Calculated properties

MnIr [P4/mmm], +1.2% shear, axes [110] and [001] by r2SCAN meta-GGA (remark: doubtful: the result may have an error that comes from the set-up or the analysis) -> largest local magnetic moment (spin contribution) 3.449 μB
AlFeHf2 [P4/mmm] by DFT-LDA -> volume per atom 16.3 A^3/atom
C10H9BrN2O [P-1] by HSE06+D3 -> crystal density 1.764 g/cm3, nearest-neighbor distance averaged over all atoms 1.180 Å, a-axis lattice constant 5.786 Å, b-axis length 7.646 Å, unit-cell parameter c 11.52 Å, average distance from the Br site to its first coordination shell 1.888 Å
Ti3Sr2BaO9 [P-3m1], under biaxial strain of +1.6% in the (0001) plane by rigid-ion Morse (force field) -> volume per atom 12.6 A^3/atom
AlGa5P4As2 [Cm] by HSE06 hybrid DFT -> calculated energy band gap 2.13 eV
C4N5S3 [P-1], under 6 GPa pressure by r2SCAN+D3(BJ) -> DOS within ~0.4 eV of EF 0.136 states/eV per atom
Y4PtAl3 [Pmm2], -4.5% biaxial strain in the (010) plane, other dimensions held by TPSS -> DOS within ~0.2 eV of EF 0.860 states/eV per atom
Hf6CoSe2 [P-62m], +2.4% uniaxial strain along [1-100], other dimensions held by HSE06 hybrid DFT -> calculated energy band gap 0.00 eV